Bi1 Pd5 in Cmme, #67 (+0.75% [100] uniaxial strain) was studied in r2SCAN meta-GGA, where its DOS near EF (about ±0.4 eV) equals 0.694 states/eV per atom, its E(ε) − E(0) equals 0.317 meV atom⁻¹ and its tension-positive uniaxial stress equals 0.785 GPa. Within r2SCAN meta-GGA, As1 Fe4 La2 N2 P1 in Amm2, #38 (ferromagnetic) is found to have a DOS near EF (about ±0.4 eV) of 0.712 states/eV per atom, an electron spin polarization in an energy window around EF of -27.38 % and a max. atomic spin moment ms of 2.327 Bohr magnetons. Mo2 Nb1 O6 in P4_2/mnm, #136 was studied in DFT-LDA, where its DOS near EF (about ±0.4 eV) equals 0.372 states/eV per atom. Within vdW-DF2, Pd5AuSb3 in P63/mcm (at 2.5 GPa) is found to have a DOS near EF (about ±0.4 eV) of 0.450 states/eV per atom. Within DFT-LDA, Hf3 In1 N2 in P6_3/mmc, #194 (at 16 GPa) is found to have a DOS near EF (about ±0.4 eV) of 0.419 states/eV per atom. C18H8N4Te2 in C2/m, #12 was studied in DFT-LDA, where its DOS near EF (about ±0.4 eV) equals 0.164 states/eV per atom. Within r2SCAN meta-GGA, Fe1 Ir3 Pd3 Pt1 in Pmm2, #25 (magnetic ordering: UUD) is found to have a DOS near EF (about ±0.4 eV) of 0.983 states/eV per atom, an electron spin polarization in an energy window around EF of 1.26 % and a max. atomic spin moment ms of 3.484 Bohr magnetons. Al2 Au3 Ga1 Ta3 Zn3 in P-1, #2 was studied in r2SCAN+SOC, where its DOS near EF (about ±0.4 eV) equals 0.381 states/eV per atom. Within DFT (PBEsol), Al1 Fe4 Si2 V1 in R-3m, #166 (R-3m ordering, 50% unlike pairs) is found to have a DOS near EF (about ±0.4 eV) of 0.457 states/eV per atom and an energy per atom referenced to the R-3m-ordered phase with 100% unlike pairs of 40.02 meV atom⁻¹. Within mBEEF, Cd1 Pb1 Sn2 Te4 in Imma, #74 is found to have a DOS near EF (about ±0.4 eV) of 0.199 states/eV per atom. As3 Ga8 N4 Sb1 in P3m1, #156 was studied in DFT (PBEsol), where its DOS near EF (about ±0.4 eV) equals 0.202 states/eV per atom. Cr3 Ir13 in Amm2, #38 was studied in HSE06 hybrid DFT, where its DOS near EF (about ±0.4 eV) equals 0.638 states/eV per atom, its electron spin polarization in an energy window around EF equals 17.61 % and its max. atomic spin moment ms equals 3.085 Bohr magnetons.